Computed values

| formula | system | method | remark | interstitial free-surface segregation energy relative to bulk Rh, solute left where the cleavage places it (negative when bound) [eV] |
|---|---|---|---|---|
| N segregant at the Σ11 (113)[1-10] STGB in fcc Rh | one impurity atom per 0.84 nm² | r2SCAN | not checked against measurements | -1.96 |